Task: estimate the r²SCAN result for a Ga atom (bonded to 4 O at 1.85 to 1.90 Å) in amorphous In-Ga-Zn oxide (In:Ga:Zn = 1:1:2) (defect-free, quenched sample 6) (remark: such values missed their lab check; a learned potential made the glass).
Answer: quadrupole coupling C_Q of ⁷¹Ga 31.6 MHz and field-gradient asymmetry η 0.29